## amorphous InGaZnO4 of low density (5.53 g/cm³), nearest metal to an H on metal at an O vacancy holding two H (charge 0)
DFT-r2SCAN results
remark: such values missed their lab check; a learned potential made the glass; some sites include a lasting rearrangement of the glass
mean absolute ⁶⁷Zn NQCC (C_Q) across 4 sites where that atom is Zn: 21.1 MHz
unsigned ⁶⁷Zn QCC (C_Q), min. over 4 Zn sites: 6.4 MHz
highest absolute value of C_Q(⁶⁷Zn) across 4 Zn-occupied sites: 46.4 MHz
standard deviation (1σ) of the magnitude of the ⁶⁷Zn quadrupolar coupling constant C_Q over 4 Zn sites: 17.5 MHz
average magnitude of C_Q(⁷¹Ga) over 6 such Ga sites: 14.2 MHz
lowest absolute value of e²qQ/h (C_Q) for ⁷¹Ga among 6 such sites occupied by gallium: 7.2 MHz

## amorphous SiO2 with 4.1 OH per nm², reaction O-H* + Ir(acac)3 → O-Ir(acac)2* + Hacac (Ir(acac)3 = tris(acetylacetonato)iridium) at a full inhibitor layer of (dimethylamino)trimethylsilane (bound by SiMe3(NMe2) + H* → SiC3H9* + C2H7N; 2.8 per nm²), 1.45 nm² cell
optB88-vdW//r2SCAN+rVV10 results
remark: not checked against measurements; crowded by its periodic images; from a constrained structure, not a true saddle; one patch of a glass that a learned potential made; the slab has a lower form
activation energy Ea referenced to the adsorbed state: 4.78 eV

## bare (0001) face of ruthenium, reaction RuCpEt(CO)2 → Ru(C5H5)Et(CO)* + CO* (RuCpEt(CO)2 = dicarbonyl(cyclopentadienyl)(ethyl)ruthenium) at a full inhibitor layer of (dimethylamino)trimethylsilane (bound by SiMe3(NMe2) → SiC5H14N* + ½ H2; 1.9 per nm²), slab cell with a surface area of 1.57 nm²
optB88-vdW//r2SCAN+rVV10 results
remark: not checked against measurements; the inhibitors move aside, over an unknown barrier; the top may be a constrained point on the way into the layer
transition-state energy relative to the separated reactants: -0.30 eV
ETS(inhibited) − ETS(uninhibited), each at its best site: 2.26 eV

## ZrCp(NMe2)3 adsorbed on hydroxylated monoclinic HfO2(-111), with 2.3 terminal OH and 2.3 bridging OH per nm², undissociated, 0.76 molecules/nm²
HSE06-D3//r2SCAN+rVV10 results
remark: not checked against measurements
adsorption energy E_ads (negative = exothermic): -1.72 eV